First-principles data

We ran r2SCAN+rVV10 on P42/mnm Ti2N(111) on P-3m1 SrMg2Sb2(10-11) (remark: this method failed a lab check: work of separation) and found that its interfacial work of separation is 1.45 J m⁻². We ran r2SCAN+rVV10 on the ceria(110) [Fm-3m]/potassium hydride (110) [Fm-3m] interface and found that its interfacial work of separation is 1.15 J m⁻², its minimum atom–atom distance between film and substrate is 2.31 Å and its interfacial dipole shift is 0.42 eV.